compound  space group  system  theory  electronic density of states near the Fermi level (within about 0.2 eV) [states/eV per atom]
(110) Pt2ScSi surface  Cmcm, #63  10.3 Å film  r2SCAN  0.367